## SiMe3(NHSiMe3) adsorbed on fluorinated bixbyite In2O3(111), with 3.4 bridging F per nm², 0.56 intact molecules per nm²
HSE06-D3//r²SCAN+rVV10 results
remark: not checked against measurements
binding energy to the surface (negative if bound): -1.28 eV

## CHF3/InP(110) adsorption system with a bare substrate, 0.68 intact molecules per nm²
rev-vdW-DF2//r²SCAN+rVV10 results
remark: the same calculation in r2SCAN+rVV10 missed its lab check
binding energy to the surface (negative if bound): -0.25 eV